DFT results

| Crystal | Space group | System | Theory | Remark | Result |
|---|---|---|---|---|---|
| L12 CoPt₃ | - | vanadium substitutional on cobalt, 1 in every 8 substituted | DFT (PBEsol) | doubtful | energy of substitution -1.7 eV |
| monoclinic Hf₂NbWC₄ | #12 | - | r2SCAN meta-GGA | - | lattice constant a 10.64 Å; lattice parameter b 3.186 Å; cell length c 5.517 Å; mass density 12.28 g/cm³; mean nearest-neighbour distance 2.235 Å; lattice parameter β (conventional cell) 99.92 deg |
| tetragonal LaCu₂Zn₄ (101) | #139 | 8.0 Å thick layer | HSEsol | doubtful: it includes the strain energy of another functional's geometry | surface formation energy 1.5 J m⁻² |
| trigonal Nb₄W₂Mo₃ (11-20) | #164 | 6.8 Å thick layer | HSE06 hybrid DFT | - | electronic density of states near the Fermi level (within about 0.2 eV) 0.788 states/eV per atom |